B3LYP-D4/C-PCM with 12 explicit outer waters gives the neutral complex [Ge(C2H5O2)(OH)3] in water (tetrahedral, singlet, ligand bound by 1 alcohol O, protonated at alcohol O; ligand, in any protonation state: ethylene glycol) a mean bond length from Ge to the ligand's alcohol O of 1.787 Å, a mean germanium–oxygen distance for coordinated OH⁻ of 1.768 Å, a number of H-bonds donated to outer-shell waters of 4 and a number of hydrogen bonds accepted from outer-sphere water molecules of 5. B3LYP-D4/C-PCM with 12 explicit outer waters gives aqueous [Ge(C6H5O7)(OH)2(H2O)]⁻ (octahedral, singlet, ligand bound by 1 alcohol O and 2 carboxyl O, protonated at carboxyl O; ligand, in any protonation state: citrate) a mean bond length from Ge to the ligand's alcohol O of 1.902 Å, an average Ge–O bond distance for coordinated carboxy groups of 1.972 Å, a mean germanium–oxygen distance for coordinated OH⁻ of 1.833 Å, a Ge–water bond distance (avg.) of 1.956 Å, a number of H-bonds donated to outer-shell waters of 3 and a number of hydrogen bonds accepted from outer-sphere water molecules of 8.